Calculated properties

[r²SCAN] Cl on O's site in amorphous In-Ga-Zn oxide (In:Ga:Zn = 1:4:1), charge +1, as a chloride ion, with Cl bonded to Zn at 2.43 Å, Ga at 2.54 Å, In at 2.76 Å (remark: a learned potential made the glass): highest harmonic wavenumber of the defect's atoms, with the host held = 232 cm-1, Bader charge of that Cl = -0.67 e
[harmonic transition-state theory on r2SCAN+rVV10//rev-vdW-DF2] elementary step cyclo[C(C(CH)(CH3))CHCHC(CH3)CHCH]* + O* -> cyclo[C(C(C)(CH3))CHCHC(CH3)CHCH]* + OH* on the Ru(0001) surface (remark: the same calculation in rev-vdW-DF2 missed its lab check on barriers): log10 of the forward rate constant in s⁻¹ (200 °C, per site at unit coverages) = -2.8, log10 of the forward rate constant in s⁻¹ (300 °C, per site at unit coverages) = 0.0, log10 of the forward rate constant in s⁻¹ (400 °C, per site at unit coverages) = 2.0, log10 of the backward rate constant in s⁻¹ (300 °C, per site at unit coverages) = 4.3
[LDA] Sn-alloyed anatase TiO2 with 5 Sn on the Ti sublattice per 8 formula units, P2, one SQS relaxed to σij = 0, ideal anatase frame with a ≤ b, single domain, 0 K, constant strain (remark: the same calculation in r2SCAN+rVV10 missed its lab check): permittivity between fields of ±1 MV/cm (along b) = 15.5, polarization induced by 1 MV/cm (along b) = 1.28 μC/cm², energy density stored at 1 MV/cm (along b) = 0.64 J/cm³
[PBEsol ΔSCF on r2SCAN+rVV10 geometries] β-Si3N4 (0001) with surface densities of 6.0 nm⁻² for NH2 and 6.0 nm⁻² for NH, N atom (in H6HfN3; bonded to 2 H and Hf; accepting an H bond from N; one of 3 alike) of the adsorbed product of the step N-Hf(NH2)2(NEtMe)* + NH3 → N-Hf(NH2)3* + HNEtMe (earlier: Hf(NEtMe)4 binds at N-H and loses NEtMe as HNEtMe, then NH3 replaces the grafted group's NEtMe with NH2, releasing HNEtMe (twice)), θ = 0.67 nm⁻² (remark: not checked against measurements; the product may have lower forms): core-level N 1s binding-energy shift (relative to N bonded to 3 H in gaseous NH3) = -4.15 eV
[ωB97M-V/SMD//B3LYP-D4] the aqueous cleavage of the Si-N bond of Si(NH2)2(OH)-NHSiH3 (a cluster model of silicon nitride) by H2PO4⁻, 3 further explicit waters, etchant at 1 mol/L, associative path (remark: this method missed its lab check; the vibrations don't confirm a saddle): electronic energy of the third transition state relative to the separated reactants (Si-N breaks) = -67.5 kJ/mol
[HSE06 (relaxed in HSE06) + transition-state theory with r2SCAN prefactors] an O vacancy in amorphous In-Ga-Zn oxide (In:Ga:Zn = 1:1:2), mean over samples (remark: a learned potential made the glass; not checked against measurements): log10 of the defect's diffusivity in cm²/s (charge +2, at 100 °C) = -18.2, log10 of the defect's diffusivity in cm²/s (charge +2, at 200 °C) = -14.6, log10 of the defect's diffusivity in cm²/s (charge +2, at 300 °C) = -12.4, log10 of the defect's diffusivity in cm²/s (charge +2, at 400 °C) = -10.8
[PBEsol (partly with r2SCAN force constants) + T-matrix and Boltzmann transport] diamond-cubic Ge (Fd-3m), bromine substitutional (BrGe), charge state +1, free-carrier scattering neglected, defect concentration 1 × 10²⁰ cm⁻³ (remark: the same calculation in r2SCAN missed its lab check on dopants that give free carriers; rough, as its electronic state depends on the k-points; the host's gap nearly or wholly closes in this functional): mean phonon-defect scattering rate from the force-constant change alone (0.5 THz) = 0.21 ns⁻¹, mean phonon-defect scattering rate from the force-constant change alone (1 THz) = 6.0 ns⁻¹, mean phonon-defect scattering rate from the force-constant change alone (1.5 THz) = 130 ns⁻¹, mean phonon-defect scattering rate from the force-constant change alone (2 THz) = 81 ns⁻¹, mean phonon-defect scattering rate from the force-constant change alone (3 THz) = 78 ns⁻¹, mean phonon-defect scattering rate from the force-constant change alone (4 THz) = 91 ns⁻¹
[r2SCAN-D4//ωB97X-D3(BJ)] the gas-phase dissociative electron attachment e⁻ + CuCp(OH) → CuCp + OH⁻ (remark: not checked against measurements; the double hybrid and the other functionals disagree): thermochemical threshold energy at 0 K = 1.81 eV
[HSE] LaAu2 (P6/mmm), r2SCAN structure (remark: the lattice has imaginary phonons at 295 K in one or more functionals): ballistic conductance per area (across the (0001) plane) = 0.456 ×10¹⁵ S/m², ballistic conductance per area (across the (10-10) plane) = 0.629 ×10¹⁵ S/m², ballistic conductance per area (across the (11-20) plane) = 0.644 ×10¹⁵ S/m², ballistic conductance per area (across the (10-11) plane) = 0.578 ×10¹⁵ S/m²
[GGA-PBEsol] monoclinic (P21/c) HfO2 with La on 6.25% of the cation sites and F on 3.12% of the anion sites, stress-free, one quasi-random Hf30La2O62F2 cell (remark: not checked against measurements): shortest edge of the pseudocubic cell = 5.154 Å, middle edge of the pseudocubic cell = 5.205 Å, longest edge of the pseudocubic cell = 5.314 Å
[DD-RSH-CAM] zinc-blende AlAs, oxygen-for-arsenic substitution (OAs): distance from the O atom to its nearest neighbour, Al (charge +1) = 1.94 Å, displacement of the O atom from the lattice site (charge +1) = 0.56 Å, distance from the O atom to its nearest neighbour, Al (charge 0) = 1.89 Å, displacement of the O atom from the lattice site (charge 0) = 0.64 Å, distance from the O atom to its nearest neighbour, Al (charge -1) = 1.84 Å, displacement of the O atom from the lattice site (charge -1) = 0.83 Å
[r²SCAN] underdense amorphous InGaZnO4 of density 5.53 g/cm³, Ga atom (bonded to 4 O; 3.82 Å from the defect) at an O vacancy (charge 0; the missing O was bonded to 1 In and 2 Ga; nearest metals Ga at 1.6 Å, In at 1.7 Å, Ga at 2.5 Å, Zn at 3.0 Å and Ga at 3.5 Å) (remark: such values missed their lab check; a learned potential made the glass): quadrupole coupling C_Q of ⁷¹Ga = -10.1 MHz, field-gradient asymmetry η = 0.15
[binary-encounter-Bethe (BEB) theory on Hartree-Fock orbitals with an ωB97M-V threshold] gaseous AlMe2Br, name: bromodimethylaluminium (remark: not checked against measurements): total electron-impact ionization cross section at 10 eV = 0.00301 Å², total electron-impact ionization cross section at 12 eV = 0.465 Å², total electron-impact ionization cross section at 15 eV = 2.02 Å², total electron-impact ionization cross section at 20 eV = 5.40 Å², total electron-impact ionization cross section at 30 eV = 9.54 Å², total electron-impact ionization cross section at 50 eV = 12.5 Å²
[LDA on PBEsol geometries] NiSi (Pnma), randomly placed Si vacancies, 3.1 per 100 lattice sites, or 6% of the Si sites (remark: a cell changed shape, which a film might not allow): density of states at the Fermi level = 0.27 states/(eV atom)
[PBEsol ΔSCF on HSE06 geometries] SiO2 on 4H-SiC(11-20), C atom (bonded to 1 H at 1.10 Å and 3 Si at 1.83 to 1.86 Å; 0.8 Å into the 4H-SiC from the interface) in a stack (remark: atoms' shifts narrowly missed their lab check; one small model of the interface): core-level C 1s binding-energy shift (relative to the mean line inside the 4H-SiC) = -0.02 eV, initial-state part of the C 1s shift (relative to the mean line inside the 4H-SiC) = -0.53 eV, final-state (screening) part of the C 1s shift (relative to the mean line inside the 4H-SiC) = 0.51 eV
[ωB97X-D3(BJ)] the product complex of the gas-phase ligand exchange MoOCl4 + Al(CH3)3 → MoO(CH3)Cl3 + Al(CH3)2Cl, singlet: entropy at 298 K and 1 bar relative to the separated reactants = -177.6 J/(mol K), Cl-Al distance (additional bond between the two reactants) = 2.32 Å, Cl-Al Mayer bond order (additional bond between the two reactants) = 0.56, total Hirshfeld charge on the first reactant's atoms = 0.02 e
[rev-vdW-DF2] H out-diffusion at Si-terminated CoSi2(111), least strongly bound atom of the H adlayer (10.1 nm⁻², 5 per cell), from its lowest-energy site within 2.58 Å below the surface to its lowest-energy adsorption site, other adatoms remaining on the surface (remark: not checked against measurements; the thin clean slab is slightly more stable with its upper planes slid; rough, as the saddle is mainly a motion of other atoms; the saddle leads to a state with another adatom moved): zero-point correction to the barrier = -0.04 eV, rate prefactor (300 °C) = 8.9e+12 s⁻¹
[rev-vdW-DF2] (OH + H)/Si(100)-(2×1) with one pair on every dimer and all pairs oriented alike along the row, band of the antisymmetric Mo-O stretch of O bonded to Mo (one mode per cell) at the reacting site after the step O-H* + MoO2Cl2 → O-MoO2Cl* + HCl, 1.2 nm² surface cell (remark: not checked against measurements; the product may have lower forms): infrared intensity (per cell, field normal to the surface) = 47 km/mol
[ωB97M-V//ωB97X-D3(BJ)] the gas-phase dissociation InMe2(tBu) → InMe2 + tBu (remark: not checked against measurements): bond dissociation energy at 0 K = 2.21 eV
[r2SCAN ΔSCF on r2SCAN+rVV10 geometries] α-cristobalite SiO2(101) surface with 4.9 single silanol groups per nm², Cl atom (in Cl3HOW; bonded to W; accepting an H bond from O) of the adsorbed product of the step O-WCl4* + H2O → O-WCl3(OH)* + HCl (earlier: WCl5 binds at O-H and loses Cl as HCl), θ = 0.61 nm⁻² (remark: its lab check passed, but had no case like this; the product may have lower forms): core-level Cl 2p3/2 binding energy (from the vacuum level of the adsorbate-free surface, calibrated to one measured line) = 204.38 eV
[harmonic transition-state theory on r2SCAN+rVV10//rev-vdW-DF2] O-transfer step from adsorbed MoOBr2 to the Mo(111) surface, MoOBr2* → MoBr2* + O* (remark: the same calculation in rev-vdW-DF2 missed its lab check on barriers): log10 of the forward rate constant in s⁻¹ (200 °C) = 7.2, log10 of the forward rate constant in s⁻¹ (300 °C) = 8.3, log10 of the forward rate constant in s⁻¹ (400 °C) = 9.0, log10 of the backward rate constant in s⁻¹ (300 °C, per site at unit coverages) = 7.9
[PBEsol on r2SCAN geometries] TaC (Fm-3m), solute Ag atoms, rich limits from the elemental reference phases or the onset of spontaneous vacancy formation, neglecting secondary compound phases (remark: not checked against measurements): equilibrium activation energy of diffusion as an interstitial, from its most stable site (Ta-rich) = 8.49 eV, equilibrium activation energy of diffusion as an interstitial, from its most stable site (C-rich) = 8.92 eV
[ωB97M-V/SMD//B3LYP-D4] second transition state in the aqueous cleavage of the Si-H bond of Si(SiH3)2(OH)-H (a cluster model of silicon) by HF, 3 further explicit waters, etchant at 1 mol/L, associative path; at this point: Si-H breaks and H transfer: Si-H Wiberg bond order (bond to the leaving group) = 0.35, intrinsic atomic orbital charge on the central Si = 1.00 e, intrinsic atomic orbital charge on the leaving H = -0.30 e
[scalar-relativistic r2SCAN] an isolated pair of neutral P and Hf atoms, lowest electronic state found, positive if the Hf end is positive: dipole moment (1.2 Å apart) = 1.93 D, dipole moment (1.3 Å apart) = -0.53 D, dipole moment (1.4 Å apart) = -0.10 D, dipole moment (1.5 Å apart) = 0.60 D, dipole moment (1.6 Å apart) = 1.43 D, dipole moment (1.8 Å apart) = 3.43 D